With r2SCAN, we obtain for a Zn atom (bonded to 3 O and 1 H; to 4 O without the defect; 1.90 Å from the defect) at an O vacancy holding one H (charge +1; as H on metal; the missing O was bonded to 1 Ga and 2 Zn; nearest metals Ga at 1.7 Å, Zn at 2.0 Å, Zn at 2.2 Å, Zn at 2.9 Å and Zn at 3.8 Å) in amorphous Ga-Zn-O with Ga:Zn = 1:1 (remark: such values missed their lab check; a learned potential made the glass) a quadrupole coupling C_Q of ⁶⁷Zn of -27.2 MHz and a field-gradient asymmetry η of 0.53.